DFT results

At the r2SCAN level, Li5Pt2Ge4 in P-3m1 shows a density of 7.05 g/cm³, an energy above competing phases of 74 meV/atom, a cohesive energy of 3.62 eV/atom and a states at Fermi level of 0.21 per eV per atom.